DFT results

1. dissociation of adsorbed NO into adsorbed N and O on Si-terminated NiSi₂(111): harmonic transition-state theory on optB88-vdW//rev-vdW-DF2 (remark: the same calculation in rev-vdW-DF2 missed its lab check on barriers; the surface itself rearranges) log10 of the forward rate constant in s⁻¹ (200 °C) 10.0, log10 of the forward rate constant in s⁻¹ (300 °C) 10.7, log10 of the forward rate constant in s⁻¹ (400 °C) 11.1
2. RuTi (space group Pm3̄m), Mo diffusion via vacancies, Ru-site substitutional–vacancy pair, vacancy also on the Ru site: r2SCAN (remark: not checked against measurements) solute-vacancy binding energy (positive if they attract) -0.08 eV
3. a-SiO₂ with a surface OH coverage of 4.1 per nm², reaction [C2H3O2]* + WCl5 → Cl* + [C2H3O2]WCl4 at a full inhibitor layer of acetic acid (bound by AcOH + OH* → C2H3O2* + H2O; 3.4 per nm²), less one molecule per cell,, 1.45 nm² of surface per supercell: r2SCAN+rVV10 (remark: not checked against measurements; an unconfirmed saddle; one patch of a glass that a learned potential made; the slab has a lower form) transition-state energy (relative to the separated reactants) 0.45 eV, activation barrier (from the adsorbed state) 1.73 eV
4. rupture of the Si–N linkage upon OH⁻ attack on Si(NH₂)F₂–NHSiH₃ (a molecular model of silicon nitride) in aqueous media, associative pathway, 3 additional explicit waters, etchant concentration 1 mol/L: DLPNO-CCSD(T)/CBS//B3LYP-D4 plus ωB97M-V/SMD solvation (remark: this method missed its lab check; the change with temperature is unreliable; ωB97M-V's Si-N barriers are far below those from measured etch rates) log10 of the Eyring rate per bond in s⁻¹ (80 °C, 1 mol/L of etchant) 4.0
5. gaseous Mo(EtCp)(CO), name: carbonyl(ethylcyclopentadienyl)molybdenum: ωB97M-V//ωB97X-D3(BJ) ground-state spin multiplicity 2
6. cyclo[C(CH2CH3)CH2CH2CH2CH2CH] adsorbed on Ru(0001): optB88-vdW//rev-vdW-DF2 (remark: the same calculation in rev-vdW-DF2 missed its lab check) adsorption energy (negative if bound) -1.44 eV, formation energy (against CH4(g) and H2(g)) 4.88 eV
7. gaseous Ti(NMe2), name: (dimethylamido)titanium: binary-encounter-Bethe (BEB) theory on Hartree-Fock orbitals with an ωB97M-V threshold (remark: not checked against measurements; Hartree-Fock's electronic state may differ from DFT's; a ground state's spin is unsure) peak total electron-impact ionization cross section 12.7 Å², electron energy at the peak of the ionization cross section 67 eV
8. polar orthorhombic Hf₀.₅Zr₀.₅O₂ (space group Pca2_1) with 6.25% of the cations replaced by In and 6.25% by Ta, stress-free, Hf₁₄Zr₁₄In₂Ta₂O₆₄ SQS supercell, one configuration: r2SCAN+rVV10 mean Bader charge of In 2.03 e, mean Bader charge of Hf 2.73 e, mean Bader charge of Zr 2.69 e, mean Bader charge of Ta 3.04 e, mean Bader charge of O -1.34 e